r2SCAN+rVV10 gives InSe<sub>5</sub>Sr<sub>2</sub>Tm in Cmc2<sub>1</sub> (remark: 4f moments left out) a net spin moment of 0.00 Bohr magnetons per atom. DFT-PBEsol gives Ba4InSbO8 in Cmmm a bulk elastic modulus of 105 GPa. r2SCAN+rVV10 gives NiVF6 in R-3 an interband spacing to the next-higher band at the electron band edge of 0.12 eV, a minimum splitting between the top two valence bands near the VBM of 0.72 eV, a m<sub>h</sub>* along the lightest direction of 25.81 mₑ, a largest principal effective mass of holes of 29.88 mₑ, a magnitude of the exchange splitting of the valence band edge of 0.00 eV and a vertical energy spacing from the valence band edge to the next band below of 0.77 eV. the RPA on two polymorphs (on r2SCAN's orbitals) predicts that rock-salt InP in Fm-3m has a random-phase approximation (RPA) energy referenced to the alternative crystal structure of 247 meV atom⁻¹.